First-principles data

Formula, Symmetry, System, Functional, Remark, Result
CaRuCoSi2, "I-4m2, No. 119", "(100) facet, 12.0 Å thick film", hybrid DFT (HSE06), -, density of states within about 0.2 eV of the Fermi level 0.376 states/eV per atom
CrB-type HfAl, -, "(110) facet, 12.3 Å thick film", vdW-DF-cx, -, density of states within about 0.2 eV of the Fermi level 0.926 states/eV per atom
Hf2TiIrO8, -, "film, in (010) orientation,, t_film ≈ 10 Å, surface ∥ parent {110}_tet", hybrid DFT (HSE06), -, density of states within about 0.2 eV of the Fermi level 0.134 states/eV per atom; spin polarisation near the Fermi level -100 %; largest spin moment on one atom 0.730 μB
CaScTaIr2, I-4m2, -, MS-B86bl, -, density of states within about 0.2 eV of the Fermi level 0.692 states/eV per atom
RhCo3Ni2, "P3m1, No. 156", "(11-20) facet, 7.6 Å thick film", DFT (r2SCAN), -, density of states within about 0.2 eV of the Fermi level 0.937 states/eV per atom; spin polarisation near the Fermi level -55.45 %; largest spin moment on one atom 2.175 μB
RhPt, R-3m, "(10-11) surface, 4.7 Å film", r²SCAN+SOC, -, density of states within about 0.2 eV of the Fermi level 1.691 states/eV per atom
Co4PtNi8, C2/m, "(110) surface, 9.6 Å film", DFT-PBEsol, -, density of states within about 0.2 eV of the Fermi level 1.361 states/eV per atom; spin polarisation near the Fermi level -76.14 %; largest spin moment on one atom 1.967 μB
Sr3CaZn2, -, "film, in (110) orientation,, about 8 Å thick, with yttrium in place of the outermost calcium", hybrid DFT (HSE06), -, density of states within about 0.2 eV of the Fermi level 0.773 states/eV per atom
CaY2Ru, "P4/mmm, No. 123", "(110) facet, 4.8 Å thick film", rev-vdW-DF2, -, density of states within about 0.2 eV of the Fermi level 1.060 states/eV per atom
Ti3In2, R-3m, "(0001) surface, 4.9 Å film", HSE12s, -, density of states within about 0.2 eV of the Fermi level 0.544 states/eV per atom; spin polarisation near the Fermi level 61.22 %; largest spin moment on one atom 1.409 μB
TaNi2Al, -, "film, in (110) orientation,, about 13 Å thick, with cobalt in place of the outermost nickel", DFT (r2SCAN), -, density of states within about 0.2 eV of the Fermi level 0.652 states/eV per atom
RhPdZnGa, "P4mm, No. 99", -, hybrid DFT (HSE06), -, density of states within about 0.2 eV of the Fermi level 0.233 states/eV per atom; mean Fermi velocity 7.981 10⁵ m/s
MgMnGe, -, "film, in (100) orientation,, about 8 Å thick, with gallium in place of the outermost magnesium", DFT-PBEsol, -, density of states within about 0.2 eV of the Fermi level 0.579 states/eV per atom; spin polarisation near the Fermi level 11.71 %; largest spin moment on one atom 2.929 μB
Zr6N2O, "Pnnm, No. 58", "(001) facet, 19.5 Å thick film", DFT-PBEsol, -, density of states within about 0.2 eV of the Fermi level 0.673 states/eV per atom
La2NiAu2, "C2/m, No. 12", -, AM05, -, density of states within about 0.2 eV of the Fermi level 0.594 states/eV per atom
Mn2Zn5, -, "film, in (001) orientation,, thickness ≈ 10 Å, indexed as {11-23} in the underlying hexagonal cell, Fe substituted for the outermost Mn", DFT (LDA), -, density of states within about 0.2 eV of the Fermi level 0.676 states/eV per atom; spin polarisation near the Fermi level -39.48 %; largest spin moment on one atom 2.820 μB
Au3Ag3In2, P3m1, "(11-20) surface, 5.9 Å film", DFT (r2SCAN), doubtful, density of states within about 0.2 eV of the Fermi level 0.430 states/eV per atom
UOSe, P4/nmm, "(100) surface, 3.8 Å film", DFT-PBEsol, doubtful, density of states within about 0.2 eV of the Fermi level 1.931 states/eV per atom; spin polarisation near the Fermi level 100 %
La2PtPd2, Immm, "(100) surface, 12.4 Å film", hybrid DFT (HSE06), doubtful, density of states within about 0.2 eV of the Fermi level 0.439 states/eV per atom
Ti2TaGe6, "C222, No. 21", "(001) facet, 20.2 Å thick film", r²SCAN+SOC, -, density of states within about 0.2 eV of the Fermi level 0.497 states/eV per atom
Ti2MoAu, P4/mmm, "(110) surface, 4.5 Å film", DFT-PBEsol, -, density of states within about 0.2 eV of the Fermi level 0.903 states/eV per atom
MgCu2Zn4, "R-3m, No. 166", "(0001) facet, 12.4 Å thick film", HISS, -, density of states within about 0.2 eV of the Fermi level 0.245 states/eV per atom
Li2OsCl6, "R-3, No. 148", "two-dimensional structure, 1 layer thick", DFT (LDA), -, density of states within about 0.2 eV of the Fermi level 0.680 states/eV per atom; spin polarisation near the Fermi level -99.23 %; largest spin moment on one atom 1.386 μB
WIr2Al, -, "(110) film, about 10 Å thick, with Cu for the outermost Al", DFT (r2SCAN), -, density of states within about 0.2 eV of the Fermi level 0.548 states/eV per atom